Simulation summary

r²SCAN run on CrSb2 (space group Pnnm), (010) surface, 6.9 Å film (remark: not the ground state) finished: E_vac − EF = 4.86 eV
LDA run on (100)-oriented Ba2Ca5 surface (space group No. 12), d_slab = 13.1 Å finished: electronic density of states near the Fermi level (within about 0.2 eV) = 1.279 states/eV per atom
GGA-PBEsol run on (110)-oriented L10 MnGa surface (space group No. 123), d_slab = 15.3 Å finished: electronic density of states near the Fermi level (within about 0.2 eV) = 0.580 states/eV per atom, spin polarisation in the vicinity of the Fermi level = -27.20 %, maximum local spin moment = 3.448 μ_B
LDA run on AlB2-type ZrB2 (space group No. 191), point defect N_i^0, periodic cell with 24 atoms finished: electronic density of states near the Fermi level (within about 0.4 eV) = 0.174 states/eV per atom
PW91 run on In2GaSbAs2 (space group P3m1), (11-20) surface, 6.5 Å film finished: CBM depth below vacuum = 4.43 eV
LDA run on Ti4IrNi3Si4 (space group No. 6), point defect V_Ti^0 (next to 2 Ir, 4 Ni and 5 Si), 24-atom cell, μi = μi(pure element) (remark: doubtful: it includes the strain energy of another functional's geometry) finished: defect formation energy = 4.23 eV
GGA-PBE run on (100)-oriented Fe3Ni2 surface (space group No. 12), d_slab = 17.4 Å finished: mean NN distance = 2.408 Å, film thickness (nucleus to nucleus) = 15.93 Å, minimum atomic pair distance r_min = 2.318 Å
r²SCAN run on CuZn2As2O8 (space group P-1) finished: net magnetization = 0.08 μB per atom